Within DD-r2SCAN, Te_O in m-O₂Zr (3-fold Zr-coordinated O site, mean distance 2.09 Å, total magnetic moment 1 μB for q = +1 and 0 μB for q = 0) (remark: it has rearranged away from the named sites; one charge is never the lowest (negative U); such values missed their lab check) is found to have a vertical emission energy for recombination of a conduction band electron with the defect in charge state +1 of 1.85 eV and an E_opt (vertical), electron photoionization to the conduction band from charge 0 of 3.98 eV. Within HSE06, Bi on Hf's site in monoclinic HfO2 [P21/c] (net spin 1 μB at charge 0 and 0 μB at charge -1) (remark: one charge is never the lowest (negative U); such energies were too low in their lab check) is found to have a vertical emission energy for recombination of a conduction band electron with the defect in charge state 0 of 2.81 eV and an E_opt (vertical), electron photoionization to the conduction band from charge -1 of 4.65 eV. Si_N in hexagonal GaN (overall spin moment 2 μB when the defect charge is +1, 1 μB when it is 0) was studied in HSE06 (remark: one charge is never the lowest (negative U); the same atoms are lower as another defect; such energies were too low in their lab check), where its vertical emission energy for recombination of a conduction band electron with the defect in charge state +1 equals 1.46 eV, its E_opt (vertical), electron photoionization to the conduction band from charge 0 equals 2.51 eV, its classical (Franck-Condon) emission energy for radiative hole capture at charge 0 equals 0.70 eV and its vertical valence-band-to-defect transition energy, initial charge +1 equals 1.76 eV. A vacancy of Si in β-Si3N4 [P63/m] (net spin 1 μB at charge -1 and 0 μB at charge -2) was studied in r2SCAN (remark: such energies were too low in their lab check), where its vertical emission energy for recombination of a conduction band electron with the defect in charge state -1 equals 2.99 eV and its vertical valence-band-to-defect transition energy, initial charge -1 equals 2.00 eV. Within r2SCAN, P on O's site in alpha-quartz SiO2 [P3221] (net spin 0 μB at charge +5 and 1 μB at charge +4) (remark: it has rearranged away from the named sites; an unsure charge correction; such energies were too low in their lab check) is found to have a vertical emission energy for recombination of a conduction band electron with the defect in charge state +5 of 3.71 eV and a vertical valence-band-to-defect transition energy, initial charge +5 of 2.90 eV. Within DD-r2SCAN, Cᵢ-Oᵢ in Si-I (overall spin moment 1 μB when the defect charge is +1, 0 μB when it is 0) (remark: such values missed their lab check) is found to have a vertical emission energy for recombination of a conduction band electron with the defect in charge state +1 of 0.67 eV, an E_opt (vertical), electron photoionization to the conduction band from charge 0 of 0.86 eV, a classical (Franck-Condon) emission energy for radiative hole capture at charge 0 of 0.29 eV and a vertical valence-band-to-defect transition energy, initial charge +1 of 0.48 eV. Within HISS, Li_Ga in β-Ga₂O₃ [C2/m] (4-fold O-coordinated Ga site, mean distance 1.84 Å, total magnetic moment 1 μB for q = -1 and 0 μB for q = -2, metastable configuration for q = -2) (remark: the host also self-traps holes; such values missed their lab check) is found to have a classical (Franck-Condon) emission energy for radiative hole capture at charge -2 of 0.98 eV and a vertical valence-band-to-defect transition energy, initial charge -1 of 3.99 eV. Within DD-r2SCAN, Pt_Si in 4H-CSi (Si(h) site, total magnetization 2 μ_B (q = 0) and 3 μ_B (q = -1)) (remark: the spin is unsure; such values missed their lab check) is found to have a vertical emission energy for recombination of a conduction band electron with the defect in charge state 0 of 1.39 eV, an E_opt (vertical), electron photoionization to the conduction band from charge -1 of 1.98 eV, a classical (Franck-Condon) emission energy for radiative hole capture at charge -1 of 1.52 eV and a vertical valence-band-to-defect transition energy, initial charge 0 of 2.11 eV.